the reaction COOH* → CO* + OH* on Si-terminated TaSi2(10-12)
functional: rev-vdW-DF2
remark: this method missed its lab check; the surface itself rearranges
activation energy (E_a) relative to the adsorbed reactant state: 0.88 eV

SiBrCH3* → CH3* + SiBr* on Si-terminated C54-TiSi2(111)
functional: r2SCAN+rVV10//rev-vdW-DF2
remark: the same calculation in rev-vdW-DF2 missed its lab check
activation energy (E_a) relative to the adsorbed reactant state: 1.52 eV

reaction SiF* → F* + Si* on Ni/Si-terminated NiSi(010) (axes b < a < c)
functional: r2SCAN+rVV10//rev-vdW-DF2
remark: the same calculation in rev-vdW-DF2 missed its lab check
activation energy (E_a) relative to the adsorbed reactant state: 0.84 eV

the reaction Ni(tmeda)(C2H5)Cl* → Ni(tmeda)Cl* + C2H5* on Al/Ni-terminated NiAl(110), tmeda: tetramethylethylenediamine
functional: r2SCAN+rVV10//rev-vdW-DF2
remark: the same calculation in rev-vdW-DF2 missed its lab check
activation energy (E_a) relative to the adsorbed reactant state: 0.75 eV

reaction Ru(Me-amd)2* → Ru(Me-amd)* + Me-amd* on Ru(10-15), Me-amd: N,N'-dimethylacetamidinate
functional: optB88-vdW//rev-vdW-DF2
remark: the same calculation in rev-vdW-DF2 missed its lab check; the barrier may be too low, as DFT didn't follow the whole path; the barrier may be far too high, as the path may not begin at the reactant's lowest pose
activation energy (E_a) relative to the adsorbed reactant state: 0.18 eV

the reaction CH2COH* → CHCOH* + H* on Ni(111)
functional: optB88-vdW//rev-vdW-DF2
remark: the same calculation in rev-vdW-DF2 missed its lab check; the saddle is mainly another motion than the bond's breaking
activation energy (E_a) relative to the adsorbed reactant state: 0.28 eV

*Al(CH3)F2 → *AlF2 + *CH3 on the Al-terminated (100) facet of RuAl
functional: r2SCAN+rVV10//rev-vdW-DF2
remark: the same calculation in rev-vdW-DF2 missed its lab check
activation energy (E_a) relative to the adsorbed reactant state: 1.79 eV
transition-state energy relative to the gas-phase reactant: -0.94 eV

surface reaction AlHCl2* → AlCl2* + H* on the Al-terminated γ-TiAl(110) surface
functional: optB88-vdW//rev-vdW-DF2
remark: the same calculation in rev-vdW-DF2 missed its lab check
activation energy (E_a) relative to the adsorbed reactant state: 0.17 eV
transition-state energy relative to the gas-phase reactant: -1.76 eV

elementary step CH2C* → CH2* + C* on Mo3Si(110) with Si termination
functional: rev-vdW-DF2
remark: this method missed its lab check
activation energy (E_a) relative to the adsorbed reactant state: 1.73 eV

dissociation of adsorbed cyclo[CH2CHCHCHCHCH] into adsorbed C6H6 and H on the Mo(110) surface
functional: RPBE//rev-vdW-DF2
activation energy (E_a) relative to the adsorbed reactant state: 0.11 eV

*SiH3SiHSiH3 → *SiH3SiH + *SiH3 on the Si-terminated (10-12) facet of NbSi2
functional: rev-vdW-DF2
remark: this method missed its lab check
activation energy (E_a) relative to the adsorbed reactant state: 0.22 eV

Ir(acac)2 → Ir(acac) + acac (all species adsorbed on Ir(111)), acac: acetylacetonate
functional: RPBE//rev-vdW-DF2
remark: the barrier may be too low, as DFT didn't follow the whole path; DFT didn't follow the whole path; the saddle is mainly another motion than the bond's breaking
activation energy (E_a) relative to the adsorbed reactant state: 0.54 eV

reaction SiN(C(CH3)(NCH(CH3)2))(CH(CH3)2)* → iPr-amd* + Si* on Si-terminated NiSi2(111), iPr-amd: N,N'-diisopropylacetamidinate
functional: rev-vdW-DF2
remark: this method missed its lab check
activation energy (E_a) relative to the adsorbed reactant state: 0.89 eV

SiCl2F(a) → SiCl2(a) + F(a) on the Si-terminated (110) face of Mo5Si3
functional: r2SCAN+rVV10//rev-vdW-DF2
remark: the same calculation in rev-vdW-DF2 missed its lab check
activation energy (E_a) relative to the adsorbed reactant state: 0.60 eV

elementary step SiClOCH(CH2N(CH3)2)(CH3)* → SiOCH(CH2N(CH3)2)(CH3)* + Cl* on the nickel-terminated (100) surface of δ-Ni2Si (lattice parameters b < a < c)
functional: rev-vdW-DF2
remark: this method missed its lab check; the barrier may be far too high, as the path may not begin at the reactant's lowest pose
activation energy (E_a) relative to the adsorbed reactant state: 0.44 eV

cyclo[CH(O)CH2CH2CHCHCH]* → cyclo[CCHCH(O)CH2CH2CH]* + H* on W(110)
functional: RPBE//rev-vdW-DF2
activation energy (E_a) relative to the adsorbed reactant state: 0.45 eV